Calculated properties

We ran DFT-PBE on a neutral oxygen monovacancy (VO) (site 1 of 6) in HfZr3O8 in Pmm2, orthorhombic (relative to the pure elements, supercell of 24 atoms) and found that its formation enthalpy is 5.8 eV.
We ran PBE+D3(BJ) on a neutral carbon monovacancy (VC) (site 1 of 6) in PbSi5C6 in Pm, monoclinic (relative to the pure elements, supercell of 24 atoms) (remark: doubtful: it includes the strain energy of another functional's geometry) and found that its formation enthalpy is 1.7 eV.